Compound & Functional & Remark & Result \\
\hline
Sn diffusion along the symmetric tilt grain boundary of hcp Ru with boundary plane (10-11) and tilt axis [1-210] & DFT (PBEsol) & the same calculation in r2SCAN missed its lab check & sum of migration energy along [1-210] and any defect formation energy 3.68 eV; sum of migration energy along [10-1-2] and any defect formation energy 4.44 eV; minimum activation energy over directions, referenced to bulk diffusion -1.38 eV; segregation-corrected activation energy difference, Q_gb + E_seg − Q_bulk (easiest direction) -1.63 eV \\
Mn diffusion along the Σ5(210)[001] STGB in fcc Rh & DFT (PBEsol) & the same calculation in r2SCAN missed its lab check & sum of migration energy along [001] and any defect formation energy 1.88 eV; sum of migration energy along [1-20] and any defect formation energy 2.25 eV; minimum activation energy over directions, referenced to bulk diffusion -2.03 eV; segregation-corrected activation energy difference, Q_gb + E_seg − Q_bulk (easiest direction) -2.18 eV \\